First-principles data

α-cristobalite SiO2(101) with 4.9 single silanols per nm², band of the Si-O stretch of O bonded to Hf and Si (mixed with the umbrella of SiH3 bonded to O; antisymmetric Hf-O stretch of O bonded to Hf and Si; the lower in wavenumber of 2 such; one mode per cell) at the reacting site after the step Hf-O-H* + SiH3(NiPr2) → Hf-O-SiH3* + HNiPr2 (earlier: HfCl4 binds at O-H and loses Cl as HCl, then H2O replaces the grafted group's Cl with OH, releasing HCl (three times)), 1.6 nm² cell by rev-vdW-DF2 (remark: the product may have lower forms) => mean length of the bonds involved in the stretch 1.636 angstrom